Task: estimate the r2SCAN+rVV10 result for C24H24N2O12 (#2).
Answer: electron density of states mass 20 m_e, effective density of conduction states at 300 K 2.3e+21 per cm³, distance to the next conduction band 1.22 eV, hole mass 12 m_e, hole density of states mass 9.9 m_e and effective density of valence states at 300 K 7.8e+20 per cm³